DFT results

Within r2SCAN+SOC, a (110)-oriented Al3 Cu1 Pd4 surface (P4/mmm) (4.3 Å thick layer) is found to have a theoretical energy band gap of 0.0 eV.

a (110)-oriented Hf1 Mo1 Zn1 Zr1 surface (F-43m) (9.3 Å thick layer) was studied in HSE06, where its theoretical energy band gap equals 0.0 eV.

Within HISS+SOC, a (100)-oriented Cu2 Mg1 Y2 surface (P4/mbm) (11.4 Å thick layer) is found to have a theoretical energy band gap of 0.0 eV.

a (010)-oriented Pt1 Sn2 surface (P2_1/c) (9.9 Å thick layer) was studied in HSE06, where its theoretical energy band gap equals 0.0 eV.

Sc2ZrIn (I4/mmm) was studied in vdW-DF-cx, where its theoretical energy band gap equals 0.0 eV.

Within HSE12s, In1 Pd1 Zr6 (I4/mmm) is found to have a theoretical energy band gap of 0.0 eV.

Within rSCAN, B2 Ba1 Ir2 (I4/mmm) is found to have a theoretical energy band gap of 0.0 eV.

Within HSE06, Cd2 In2 Si3 Sn1 Sr8 (Fmm2) is found to have a theoretical energy band gap of 0.0 eV.

a (100)-oriented Br2 Li1 Rb1 surface (P4/nmm) (10.0 Å thick layer) was studied in HSE06, where its theoretical energy band gap equals 5.4 eV.

A (11-20)-oriented film of Bi1 O3 Sr1 (roughly 12 angstroms thick, using the ordered phase's crystallographic axes, outermost oxygen atoms replaced by sulfur) was studied in PBEsol, where its theoretical energy band gap equals 1.1 eV.

a (111)-oriented Cu3 Zn1 surface (Pm-3m) (4.2 Å thick layer) was studied in r2SCAN, where its theoretical energy band gap equals 0.0 eV.

Within r2SCAN, a (10-10)-oriented Al1 Au2 Hf1 surface (P6_3/mmc) (7.6 Å thick layer) is found to have a theoretical energy band gap of 0.0 eV.